Simulation summary

Zn2TeSe (space group I-42d) was studied in MS0, where its me* equals 0.10 m₀.
CdLaCsS3 (space group Cmcm) was studied in PET-OMat-S (machine-learned potential), where its formation energy per atom equals -1.49 eV atom⁻¹.
HfZrTi2Ge2 (space group P4mm) (1 + 1 superlattice) was studied in DFT-PBEsol, where its formation energy per atom equals -0.78 eV atom⁻¹.
Within DFT-PBEsol, InNi2Cu2Y (space group P-4m2) (superlattice, 2/2 stacking) is found to have a formation energy per atom of -0.34 eV atom⁻¹.